Computed values

formula & symmetry & system & functional & remark & result \\
\hline
Ti2Se3 & R-3c & - & HSE & doubtful & theoretical smallest direct gap 0.652 eV \\
Br$_{2}$Cd & P6$_{3}$mc & - & r2SCAN+D4 & - & electron band mass 0.30 m_e \\
Mg3CdO4 & Cmmm & Hg substituting for Cd, 1 in 4 & r²SCAN & - & unit cell dimension a 6.211 Å; lattice parameter b 8.746 Å; cell parameter along the c axis 3.077 Å; ⟨d$_{NN}$⟩ (dopant site, 6-fold coordination) 2.326 Å; volume change per atom 0.956 % \\
AgAl$_{2}$In$_{3}$Se$_{8}$ & P-4 & - & GGA-PBEsol & - & compression modulus 34 GPa \\
InScZn & P6$_{3}$mc & neutral native Zn interstitial, relative to the pure elements, supercell of 36 atoms & HSE & doubtful: it includes the strain energy of another functional's geometry & defect formation enthalpy ΔH$_{f}$ 1.28 eV \\
CrRbSe$_{2}$ & P-3m1 & - & mBEEF & - & electron band mass 0.52 m_e \\
TiVFeCo & F-43m & Nb substituting for Ti, 1 in 8 & LDA & - & density of states within about 0.4 eV of the Fermi energy 1.327 states/eV per atom; spin polarisation of the electronic states near the Fermi level 24.04 %; total magnetic moment per cell 13.44 μB; maximum local spin moment 0.945 μB \\
Ag14MnAu & P-1 & - & r²SCAN & - & average bond length from Mn to its 12 closest atoms 2.888 Å \\
BiCaPd(110) surface & F-43m & 7.1 Å thick film & r²SCAN & - & E$_{surf}$ 0.78 J m⁻² \\
CCrHfN & P4/mmm & W incorporated on the Hf sublattice, site fraction 1/8 & GGA-PBEsol & - & density of states within about 0.4 eV of the Fermi energy 0.347 states/eV per atom; total magnetic moment per cell 0.000 μB; maximum local spin moment 2.237 μB \\
Al$_{2}$Ru$_{5}$Ta$_{2}$Ti(101) surface & P4/mmm & 12.1 Å thick film & HSE & - & theoretical energy gap 0.00 eV \\
HfNSc(11-20) surface & P3m1 & 6.4 Å thick film & rMS-RPBEl & - & density of states within about 0.2 eV of the Fermi energy 0.877 states/eV per atom \\
TiAu9 & C2/m & (010) surface, 6.0 Å film & GGA-PBEsol & - & theoretical energy gap 0.00 eV \\
Ta$_{3}$W$_{13}$ & Amm2 & neutral C interstitial, 32-atom simulation cell & HSE & - & density of states within about 0.4 eV of the Fermi energy 0.298 states/eV per atom \\
C$_{4}$CrMo$_{5}$N$_{6}$Ta$_{4}$ & P3m1 & closely spaced impurity pair & r²SCAN & - & density of states within about 0.4 eV of the Fermi energy 0.183 states/eV per atom; spin polarisation of the electronic states near the Fermi level 19.44 %; total magnetic moment per cell 2.316 μB; maximum local spin moment 2.152 μB \\
MgNbOsGa & F-43m & - & MS1 & - & electron band mass 0.36 m_e \\
Cd$_{3}$S$_{2}$Te$_{2}$Zn & P3m1 & - & CAM-B3LYP & - & theoretical widest DOS gap near the Fermi level E$_{F}$ 3.426 eV; theoretical energy separation between the highest filled and lowest empty states 3.426 eV \\
InAlN2 & Pna21 & - & GGA-PBEsol & - & formation energy per atom -0.72 eV/atom \\
ScZrTaO6 & P42nm & neutral Ta vacancy, 36-atom cell & LDA & - & total magnetic moment per cell 5 μB; maximum local spin moment 1.023 μB \\
Ca3Zn & Cmcm & neutral Zn interstitial, 24-atom cell & HSE & - & density of states within about 0.4 eV of the Fermi energy 0.763 states/eV per atom \\
zinc-blende SeZn & F-43m & Pb incorporated on the Zn sublattice, 6.25% Pb doping & r²SCAN & - & unit cell dimension a 5.735 Å; ⟨d$_{NN}$⟩ (dopant site, 4-fold coordination) 2.868 Å; volume change per atom 3.755 % \\
ScAlGe & I4/mmm & Zn substituting for Ge, 1 in 10 & GGA-PBEsol & - & density of states within about 0.4 eV of the Fermi energy 0.399 states/eV per atom \\
Nb$_{2}$Rh$_{3}$Ta & P4/mmm & vanadium incorporated on the Ta sublattice, site fraction 1/4 & r2SCAN+rVV10 & - & density of states within about 0.4 eV of the Fermi energy 0.796 states/eV per atom \\
ordered Mg$_{0.5}$Zn$_{1.5}$Y & P-3m1 & Ti incorporated on the Y sublattice (site 3 of 3), site fraction 1/12 & r2SCAN+D3(BJ)-ATM & - & density of states within about 0.4 eV of the Fermi energy 0.481 states/eV per atom \\